- BiCu3Cr4O12 (Im-3): r2SCAN+U gap slope with pressure -5.0 meV/GPa, computed gap slope with log volume 1.13 eV, computed least direct gap slope with log volume 1.13 eV, log moment slope with log volume 0.44, hydrostatic bulk modulus 225 GPa
- Ca$_{3}$Nb$_{4}$O$_{12}$F$_{2}$ (R-3m): r2SCAN gap slope with pressure 19.3 meV/GPa, computed gap slope with log volume -2.61 eV, computed least direct gap slope with log volume -2.46 eV, hydrostatic bulk modulus 135 GPa